[optB88-vdW] Nb (space group Fm-3m): electronic density of states near the Fermi level (within about 0.2 eV) = 1.549 states/eV per atom, average electron speed at the Fermi level = 4.999 10⁵ m/s, ΔE vs. BCC = 327.2 meV/atom
[DFT (r2SCAN)] WTaO4 (space group I-4m2), under an applied pressure of 12 GPa: electronic density of states near the Fermi level (within about 0.2 eV) = 0.196 states/eV per atom
[PBE+U] NbMoO4 (space group Cmmm): electronic density of states near the Fermi level (within about 0.2 eV) = 0.564 states/eV per atom
[DFT (PBEsol)] Sr2NbTiO6 (space group P4/mmm), -1.5% (001) biaxial strain, out-of-plane dimension fixed: electronic density of states near the Fermi level (within about 0.2 eV) = 0.181 states/eV per atom, strain energy = 8.784 meV/atom, average in-plane stress (tensile positive) = -7.649 GPa